Computed values

- GaAs, point defect Ti_{Ga}: DFT-HSE06 (remark: this method missed its lab check on levels) emission linewidth at 300 K for electron capture by the +1 charge state 0.21 eV
- rutile TiO2 (#136), point defect Al_{i}: DD-RSH-CAM (remark: a lower state may be missing; this method missed its lab check on levels) emission FWHM at 300 K for hole capture in charge state +2 0.75 eV
- h-BN (#194), point defect Zr_{B}: DD-RSH-CAM (remark: this method missed its lab check on levels) emission FWHM at 300 K for hole capture in charge state 0 0.68 eV
- α-Si3N4 (P31c), Al on Si's site, on the 6c site with 4 N neighbours at a mean 1.73 Å: DD-RSH-CAM (remark: a lower state may be missing; this method missed its lab check on levels) emission linewidth at 300 K for electron capture by the 0 charge state 0.73 eV
- alpha-Al2O3, point defect Ag_{i}: DFT-HSE06 (remark: a lower state may be missing; the guest may have taken a host atom's site; this method missed its lab check on levels) emission linewidth at 300 K for electron capture by the +2 charge state 0.84 eV
- AlSb, point defect Fe_{Al}: DD-RSH-CAM (remark: this method missed its lab check on levels) emission linewidth at 300 K for electron capture by the 0 charge state 0.19 eV
- monoclinic ZrO2 (#14), point defect W_{Zr}: DFT-HSE06 emission FWHM at 300 K for hole capture in charge state +1 0.66 eV
- tetragonal BaTiO3 (#99), point defect Cu_{i}: DD-RSH-CAM (remark: the perfect host is probably unstable at 0 K; a lower state may be missing; this method missed its lab check on levels) emission linewidth at 300 K for electron capture by the +3 charge state 0.80 eV
- ferroelectric LiTaO3 (#161), point defect Cl_{O}: DFT-HSE06 (remark: this method missed its lab check on levels) emission FWHM at 300 K for hole capture in charge state 0 0.68 eV
- MgO (Fm-3m), Ni on Mg's site: DD-RSH-CAM (remark: this method missed its lab check on levels) emission linewidth at 300 K for electron capture by the +1 charge state 0.81 eV
- rutile GeO2, point defect Ta_{Ge}: DD-RSH-CAM (remark: this method missed its lab check on levels) emission FWHM at 300 K for hole capture in charge state 0 0.68 eV
- β-Ga2O3, point defect Cr_{Ga}, 4i site, CN = 6 (O), mean d = 2.00 Å: DFT-HSE06 (remark: this method missed its lab check on levels) emission linewidth at 300 K for electron capture by the +1 charge state 0.71 eV